DFT results

Within DFT-r2SCAN, monoclinic Y3Zn4Ga2 (C2/m) is found to have an Y 4d orbital occupancy per atom of 2.4, a centroid of the occupied Y 4d PDOS (EF = 0) of -2.05 eV, a Zn 3d orbital occupancy per atom of 9.9, a centroid of the occupied Zn 3d PDOS (EF = 0) of -7.38 eV, a Ga 4s orbital occupancy per atom of 1.3 and a centroid of the occupied Ga 4s PDOS (EF = 0) of -6.61 eV.

Within r²SCAN+rVV10, hexagonal Ta3TeI7 (P63mc) is found to have a Ta 5d orbital occupancy per atom of 4.0, a Ta 5d-band center vs. VBM (occupied states) of -2.18 eV, a Te 5s orbital occupancy per atom of 1.8, a Te 5s-band center vs. VBM (occupied states) of -10.97 eV, a Te 5p orbital occupancy per atom of 4.1 and a Te 5p-band center vs. VBM (occupied states) of -2.62 eV.

Within DFT-r2SCAN, rhombohedral Mn3Sn2Se2 (R-3m) is found to have a Se 4p orbital occupancy per atom of 4.6 and a centroid of the occupied Se 4p PDOS (EF = 0) of -4.14 eV.

Within DFT-r2SCAN, Rh2FeGa (Fm-3m) is found to have a Rh 4d orbital occupancy per atom of 8.4, a centroid of the occupied Rh 4d PDOS (EF = 0) of -3.40 eV, a Fe 3d orbital occupancy per atom of 6.4, a centroid of the occupied Fe 3d PDOS (EF = 0) of -4.35 eV, a Ga 4s orbital occupancy per atom of 1.2 and a centroid of the occupied Ga 4s PDOS (EF = 0) of -8.03 eV.

Ba2SnN2 (Cmce) was studied in DFT-r2SCAN, where its Ba 5p orbital occupancy per atom equals 5.9, its centroid of the occupied Ba 5p PDOS (EF = 0) equals -12.90 eV, its Sn 5s orbital occupancy per atom equals 1.4, its centroid of the occupied Sn 5s PDOS (EF = 0) equals -7.24 eV, its Sn 5p orbital occupancy per atom equals 2.0 and its centroid of the occupied Sn 5p PDOS (EF = 0) equals -2.77 eV.

Ta6SnSb (Pm-3) was studied in DFT-r2SCAN, where its Sb 5s orbital occupancy per atom equals 1.4, its centroid of the occupied Sb 5s PDOS (EF = 0) equals -10.94 eV, its Sb 5p orbital occupancy per atom equals 3.4 and its centroid of the occupied Sb 5p PDOS (EF = 0) equals -4.56 eV.

Within r²SCAN+U, monoclinic Bi2NiTiO6 (P21/c) is found to have a Ti 3d orbital occupancy per atom of 1.9, a Ti 3d-band center vs. VBM (occupied states) of -3.66 eV, an O 2p orbital occupancy per atom of 5.0 and an O 2p-band center vs. VBM (occupied states) of -2.96 eV.

monoclinic Fe2CrI8 (Cm) was studied in r²SCAN+U+rVV10, where its Fe 3d orbital occupancy per atom equals 6.2, its Fe 3d-band center vs. VBM (occupied states) equals -4.85 eV, its Cr 3d orbital occupancy per atom equals 4.7, its Cr 3d-band center vs. VBM (occupied states) equals -2.59 eV, its I 5p orbital occupancy per atom equals 5.3 and its I 5p-band center vs. VBM (occupied states) equals -1.98 eV.

orthorhombic LaZn2Ga4 (Cmmm) was studied in DFT-r2SCAN, where its La 5d orbital occupancy per atom equals 2.4, its centroid of the occupied La 5d PDOS (EF = 0) equals -2.40 eV, its La 4f orbital occupancy per atom equals 0.2, its centroid of the occupied La 4f PDOS (EF = 0) equals -1.44 eV, its Zn 3d orbital occupancy per atom equals 9.9 and its centroid of the occupied Zn 3d PDOS (EF = 0) equals -7.78 eV.

Within DFT-r2SCAN, AgRhS2 (P63/mmc) is found to have an Ag 4d orbital occupancy per atom of 9.8, an Ag 4d-band center vs. VBM (occupied states) of -3.74 eV, a Rh 4d orbital occupancy per atom of 7.8, a Rh 4d-band center vs. VBM (occupied states) of -2.43 eV, a S 3p orbital occupancy per atom of 4.5 and a S 3p-band center vs. VBM (occupied states) of -3.56 eV.

orthorhombic Rh3PdSn2 (Cmmm) was studied in DFT-r2SCAN, where its Sn 5p orbital occupancy per atom equals 2.5 and its centroid of the occupied Sn 5p PDOS (EF = 0) equals -4.35 eV.

hexagonal CsAcO2 (P63/mmc) was studied in DFT-r2SCAN, where its O 2p orbital occupancy per atom equals 4.9 and its O 2p-band center vs. VBM (occupied states) equals -0.91 eV.

Within DFT-r2SCAN, monoclinic Ba2PtSn (P21/m) is found to have a Ba 5p orbital occupancy per atom of 6.0, a centroid of the occupied Ba 5p PDOS (EF = 0) of -14.29 eV, a Pt 5d orbital occupancy per atom of 9.4, a centroid of the occupied Pt 5d PDOS (EF = 0) of -2.92 eV, a Sn 5s orbital occupancy per atom of 1.6 and a centroid of the occupied Sn 5s PDOS (EF = 0) of -7.35 eV.

Within DFT-r2SCAN, ThP2O7 (Pa-3) is found to have a Th 6d orbital occupancy per atom of 1.3, a Th 6d-band center vs. VBM (occupied states) of -3.44 eV, a Th 5f orbital occupancy per atom of 0.6, a Th 5f-band center vs. VBM (occupied states) of -2.31 eV, a P 3p orbital occupancy per atom of 1.0 and a P 3p-band center vs. VBM (occupied states) of -4.87 eV.

orthorhombic Ti4Sn2N (Pbam) was studied in DFT-r2SCAN, where its N 2p orbital occupancy per atom equals 4.1 and its centroid of the occupied N 2p PDOS (EF = 0) equals -5.54 eV.

Within DFT-r2SCAN, orthorhombic Cs2Al2O(OH)6 (Aea2) is found to have a H 1s orbital occupancy per atom of 0.3 and a H 1s-band center vs. VBM (occupied states) of -5.36 eV.